Sn6GaLa3 (space group Cmmm)
functional: r²SCAN
electron occupation of the 5d subshell per lanthanum atom: 2.3
mean energy of the filled lanthanum 5d states measured from the Fermi level: -2.26 eV
electron occupation of the 4f subshell per lanthanum atom: 0.2
mean energy of the filled lanthanum 4f states measured from the Fermi level: -1.21 eV
electron occupation of the 4s subshell per gallium atom: 1.4
mean energy of the filled gallium 4s states measured from the Fermi level: -5.38 eV

PuLa3O6 (space group R-3)
functional: r²SCAN+U
electron occupation of the 5d subshell per lanthanum atom: 1.2
lanthanum 5d band centre (filled states only, valence band top at zero): -4.60 eV
electron occupation of the 4f subshell per lanthanum atom: 0.2
lanthanum 4f band centre (filled states only, valence band top at zero): -3.88 eV
electron occupation of the 6d subshell per plutonium atom: 1.2
plutonium 6d band centre (filled states only, valence band top at zero): -4.69 eV

NbTi2Ge2 (space group P4/mbm)
functional: r²SCAN
electron occupation of the 3d subshell per titanium atom: 3.0
mean energy of the filled titanium 3d states measured from the Fermi level: -1.74 eV
electron occupation of the 4d subshell per niobium atom: 4.4
mean energy of the filled niobium 4d states measured from the Fermi level: -1.78 eV
electron occupation of the 4s subshell per germanium atom: 1.3
mean energy of the filled germanium 4s states measured from the Fermi level: -9.39 eV

Hf3Se (space group I-4)
functional: r²SCAN
electron occupation of the 5d subshell per hafnium atom: 3.2
mean energy of the filled hafnium 5d states measured from the Fermi level: -2.01 eV
electron occupation of the 4p subshell per selenium atom: 4.2
mean energy of the filled selenium 4p states measured from the Fermi level: -6.14 eV

SrB4Se7 (space group Pmn21)
functional: r²SCAN
electron occupation of the 2p subshell per boron atom: 2.4
electron occupation of the 4p subshell per selenium atom: 4.3
selenium 4p band centre (filled states only, valence band top at zero): -3.01 eV

NbYSrBaO6 (space group P-1)
functional: r²SCAN
electron occupation of the 5p subshell per barium atom: 5.9
barium 5p band centre (filled states only, valence band top at zero): -10.28 eV
electron occupation of the 4d subshell per yttrium atom: 1.3
yttrium 4d band centre (filled states only, valence band top at zero): -2.18 eV
electron occupation of the 4d subshell per niobium atom: 2.5
niobium 4d band centre (filled states only, valence band top at zero): -3.10 eV

CsLiThBr6 (space group P-31c)
functional: r²SCAN+rVV10
electron occupation of the 5p subshell per cesium atom: 6.0
cesium 5p band centre (filled states only, valence band top at zero): -6.23 eV
electron occupation of the 6d subshell per thorium atom: 2.1
electron occupation of the 5f subshell per thorium atom: 0.6
thorium 5f band centre (filled states only, valence band top at zero): -0.57 eV
electron occupation of the 4p subshell per bromine atom: 5.5

BaTb2Mn2O7 (space group C2/m)
functional: r²SCAN+U
electron occupation of the 5p subshell per barium atom: 5.9
mean energy of the filled barium 5p states measured from the Fermi level: -12.16 eV
electron occupation of the 5d subshell per terbium atom: 1.2
mean energy of the filled terbium 5d states measured from the Fermi level: -4.39 eV
electron occupation of the 3d subshell per manganese atom: 4.9
mean energy of the filled manganese 3d states measured from the Fermi level: -4.40 eV

ordered Hf0.7Zr0.3 (space group Immm)
functional: r²SCAN
electron occupation of the 5d subshell per hafnium atom: 3.0
mean energy of the filled hafnium 5d states measured from the Fermi level: -1.54 eV
electron occupation of the 4d subshell per zirconium atom: 3.2
mean energy of the filled zirconium 4d states measured from the Fermi level: -1.54 eV

Sn4InMg5 (space group P4/mmm)
functional: r²SCAN
electron occupation of the 5s subshell per indium atom: 1.6
mean energy of the filled indium 5s states measured from the Fermi level: -5.27 eV
electron occupation of the 5p subshell per indium atom: 2.7
mean energy of the filled indium 5p states measured from the Fermi level: -3.04 eV
electron occupation of the 5s subshell per tin atom: 1.8
mean energy of the filled tin 5s states measured from the Fermi level: -7.10 eV

ZnMnSnO4 (space group P4122)
functional: r²SCAN+U
electron occupation of the 3d subshell per zinc atom: 9.9
zinc 3d band centre (filled states only, valence band top at zero): -5.31 eV
electron occupation of the 3d subshell per manganese atom: 5.2
manganese 3d band centre (filled states only, valence band top at zero): -2.30 eV
electron occupation of the 5s subshell per tin atom: 0.7
tin 5s band centre (filled states only, valence band top at zero): -7.52 eV

ZrHfCS (space group P-3m1)
functional: r²SCAN
electron occupation of the 5d subshell per hafnium atom: 2.9
electron occupation of the 4d subshell per zirconium atom: 2.9
mean energy of the filled zirconium 4d states measured from the Fermi level: -3.70 eV
electron occupation of the 2p subshell per carbon atom: 3.3
mean energy of the filled carbon 2p states measured from the Fermi level: -3.84 eV
electron occupation of the 3p subshell per sulfur atom: 4.6

C14H13BrCl2N2O2PtS (space group P-1)
functional: r²SCAN+rVV10
electron occupation of the 4p subshell per bromine atom: 5.0
bromine 4p band centre (filled states only, valence band top at zero): -2.58 eV
electron occupation of the 3p subshell per chlorine atom: 5.5
chlorine 3p band centre (filled states only, valence band top at zero): -2.04 eV

ordered Hf0.0625Zr0.875Ti0.0625 (space group Amm2)
functional: r²SCAN
electron occupation of the 5d subshell per hafnium atom: 2.9
mean energy of the filled hafnium 5d states measured from the Fermi level: -1.48 eV
electron occupation of the 4d subshell per zirconium atom: 3.1
mean energy of the filled zirconium 4d states measured from the Fermi level: -1.42 eV
electron occupation of the 3d subshell per titanium atom: 2.8
mean energy of the filled titanium 3d states measured from the Fermi level: -1.13 eV

Mn2Tl3NaBr9 (space group P-3m1)
functional: r²SCAN+U+rVV10
electron occupation of the 6s subshell per thallium atom: 2.0
mean energy of the filled thallium 6s states measured from the Fermi level: -4.03 eV
electron occupation of the 6p subshell per thallium atom: 0.7
electron occupation of the 3d subshell per manganese atom: 5.2
mean energy of the filled manganese 3d states measured from the Fermi level: -3.94 eV
electron occupation of the 4p subshell per bromine atom: 5.5

cesium tetrafluoroantimonate (space group Pbam)
functional: r²SCAN
electron occupation of the 5p subshell per cesium atom: 6.0
cesium 5p band centre (filled states only, valence band top at zero): -5.86 eV
electron occupation of the 5s subshell per antimony atom: 1.6
antimony 5s band centre (filled states only, valence band top at zero): -5.07 eV
electron occupation of the 5p subshell per antimony atom: 1.2
antimony 5p band centre (filled states only, valence band top at zero): -3.56 eV